Calculated properties

Calculations on Mg4 S1 Se3 in #8 (ordering with Cm symmetry, 42% of pairs unlike) with MACE-MPA-0 (machine-learned potential) yield an average volume per atom of 26.2 A^3/atom.